DFT results

| compound | case | method | remark | result |
|---|---|---|---|---|
| O_i near the SiO$_{2}$/4H-SiC(0001) and (000-1) interfaces (structure model 3) | SiO$_{2}$/4H-SiC interface 1 (Si face, (0001)), 5.6 Å into the 4H-SiC, bonded to 1 C and 2 Si for q = +2, to 4 Si for q = -2 | HSE06 | one site in one model | total spin magnetisation in charge state 0 0.00 μB; closest-neighbor bond length of the O atom, to C, charge state 0 1.399 Å; IAO partial charge on O (charge state 0) -0.64 e |
| an O vacancy with added H near the interface of amorphous HfO2 on amorphous SiO2 | 5.5 Å into the amorphous SiO2 from interface 1 | HSE06 | one site in one model; the passivant doesn't stay bonded at the defect | total spin magnetisation in charge state +3 0.00 μB; closest-neighbor bond length of the H atom, to O, charge state +3 1.017 Å; IAO partial charge on H (charge state +3) 0.41 e |
| O_i point defect near the interface of a-Al$_{2}$O$_{3}$ on a-SiO$_{2}$ | on the a-Al$_{2}$O$_{3}$ side, 2.0 Å from interface 1, bonds to Al: 3 at charge +2, 4 at charge -2 | HSE06 | one site in one model; the defect moves or rebonds away from this site | total spin magnetisation in charge state +1 1 μB; closest-neighbor bond length of the O atom, to Al, charge state +1 1.753 Å; IAO partial charge on O (charge state +1) -0.90 e; Hirshfeld spin population of the most spin-polarized atom, O, charge state +1 0.51 μB |
| N-decorated O vacancy near the interface of amorphous SiO$_{2}$ on amorphous InGaZnO$_{4}$ | 6.3 Å into the a-InGaZnO$_{4}$ from interface 2 | HSE06 | one site in one model; its depth differs with its charge | total spin magnetisation in charge state +5 0.00 μB; closest-neighbor bond length of the N atom, to O, charge state +5 1.204 Å; IAO partial charge on N (charge state +5) 0.27 e |
| N_O with added H near the a-Al$_{2}$O$_{3}$/a-InGaZnO$_{4}$ interface | 0.6 Å into the a-InGaZnO$_{4}$ from interface 2 | HSE06 | one site in one model; the passivant doesn't stay bonded at the defect | total spin magnetisation in charge state +3 1 μB; Hirshfeld spin population of the most spin-polarized atom, N, charge state +3 0.63 μB |
| substitutional B on the Si site with added H near the Si$_{3}$N$_{4}$/Si(001) interface | d$_{int}$ = 0.7 Å (in Si, from interface #1) | HSE06 | one site in one model | total spin magnetisation in charge state +2 0.00 μB |
| substitutional Cu on the Si site with added H near the SiO$_{2}$/Si(001) interface | d$_{int}$ = 3.6 Å (in Si, from interface #1) | HSE06 | one site in one model | total spin magnetisation in charge state -1 1 μB; Hirshfeld spin population of the most spin-polarized atom, Cu, charge state -1 0.18 μB |
| substitutional N on an O site near the amorphous HfO$_{2}$/amorphous In$_{3}$GaZn$_{2}$O$_{8}$ interface | interface 1, depth 6.4 Å into a-In$_{3}$GaZn$_{2}$O$_{8}$, CN(Ga) = 1, CN(In) = 2, CN(Zn) = 1 | HSE06 | one site in one model | total spin magnetisation in charge state +3 2 μB; closest-neighbor bond length of the N atom, to O, charge state +3 1.231 Å; IAO partial charge on N (charge state +3) -0.15 e; Hirshfeld spin population of the most spin-polarized atom, N, charge state +3 0.94 μB |
| an O vacancy near the interface of HfO2 on GaN(0001) | 1.5 Å into the amorphous HfO2 from interface 2, the N face, (000-1), of GaN against HfO2, at a site bonded to 3 Hf | HSE06 | one site in one model | total spin magnetisation in charge state -2 0.00 μB; nearest Hf–Hf spacing across the vacancy for q = -2 2.92 Å; Hirshfeld spin population of the most spin-polarized atom, Hf, charge state -2 0.13 μB |
| interstitial O near the interface of amorphous HfO2 on amorphous In2O3 | 6.8 Å into the amorphous In2O3 from interface 1, bonded to 1 In + 2 O at charge +2, bonded to 4 In at charge -2 | HSE06 | one site in one model; the defect moves or rebonds away from this site | total spin magnetisation in charge state +1 1 μB; closest-neighbor bond length of the O atom, to In, charge state +1 2.074 Å; IAO partial charge on O (charge state +1) -0.83 e; Hirshfeld spin population of the most spin-polarized atom, O, charge state +1 0.57 μB |
| B_Si with additional H near the interface of HfO$_{2}$/SiO$_{2}$ on strained Si$_{0.75}$Ge$_{0.25}$(001) (strained to Si) | d = 7.3 Å into Si$_{0.75}$Ge$_{0.25}$, measured from interface 1 (SiO$_{2}$ on the upper (001) face of Si$_{0.75}$Ge$_{0.25}$) | HSE06 | one site in one model | total spin magnetisation in charge state 0 0.00 μB |
| Al vacancy near the SiO$_{2}$/Al$_{0.25}$Ga$_{0.75}$N interface, polar faces of Al$_{0.25}$Ga$_{0.75}$N | 1.4 Å deep in Al$_{0.25}$Ga$_{0.75}$N from interface 2, the N-polar (000$\bar{1}$) face of Al$_{0.25}$Ga$_{0.75}$N in contact with SiO$_{2}$, 4-fold N coordinated | HSE06 | one site in one model; the defect moves or rebonds away from this site | total spin magnetisation in charge state +3 0.00 μB; nearest N–N spacing across the vacancy for q = +3 1.27 Å |